Computed values

r²SCAN run on near-interface H interstitial in SiO₂/Si(110), depth of 5.2 Å in amorphous SiO₂ from interface 2, 1 O neighbor(s) in charge state +1, 1 Si neighbor(s) in charge state -1 (remark: one site in one model; shallow levels aren't counted; its depth differs with its charge) finished: stable charge across the gap of Si = 1 e